alpha-Fe2O3 by r²SCAN => formation enthalpy -1.70 eV per atom [measured: formation enthalpy -824.2 kJ/mol (α, 298 K)]
AgSc8In7F48 (space group R-3) by r²SCAN => formation enthalpy -3.42 eV per atom
TiOsSi (space group Ima2, no. 46) by r²SCAN => formation enthalpy -0.84 eV per atom
Cu16Fe8IrSi7Se32 (space group C2, no. 5) by r²SCAN => formation enthalpy -0.34 eV per atom
BiAsSe3 (space group R3m, no. 160) by HSE06+D3 => formation enthalpy -0.22 eV per atom
MgCo16Ge7O32 (space group Cm) by HSE06 => formation enthalpy -1.62 eV per atom
Fe2GaO6 (space group P321, no. 150) by r²SCAN => formation enthalpy -1.38 eV per atom
Ba24CrSn7O40 (space group I-4) by r²SCAN => formation enthalpy -2.58 eV per atom
In4GeSb2Te (space group I-42m, no. 121) by r²SCAN => formation enthalpy -0.24 eV per atom
La3CuGeSe7 (space group P63, no. 173) by r²SCAN+rVV10 => formation enthalpy -1.65 eV per atom
FeCo6Ge (space group P-6m2, no. 187) by r²SCAN => formation enthalpy 0.06 eV per atom
Ag2S2O7 (space group P-1, no. 2) by r²SCAN => formation enthalpy -1.08 eV per atom
Sr7YCu8O16 (space group I4/mmm, no. 139) by r²SCAN+U => formation enthalpy -2.06 eV per atom
ε-Hf3N2 by r²SCAN => formation enthalpy -1.61 eV per atom
HgAl2S4 (space group I-4, no. 82) by r²SCAN => formation enthalpy -0.99 eV per atom
TiNb2 (space group Cmcm, no. 63), no spin by r²SCAN => formation enthalpy 0.06 eV per atom
Sr8Cu15InO16 (space group C2/m, no. 12) by HSE06 => formation enthalpy -1.41 eV per atom
Mg4Sb2Te (space group I-42d, no. 122) by r²SCAN+rVV10 => formation enthalpy -0.54 eV per atom
Zr2AuZn16 (space group R3m, no. 160) by r²SCAN => formation enthalpy -0.22 eV per atom
Sr3Lu4O9 (space group R-3) by r²SCAN+rVV10 => formation enthalpy -3.53 eV per atom
1T-PdSe2 by r²SCAN => formation enthalpy -0.31 eV per atom
ScVO4 (space group P2/c, no. 13) by HSE06 => formation enthalpy -2.92 eV per atom
Na3Sc2Pb3 (space group P63/mcm, no. 193) by r²SCAN => formation enthalpy -0.37 eV per atom
Ca7Ag(O2)8 (space group P1) by r²SCAN0 => formation enthalpy -1.81 eV per atom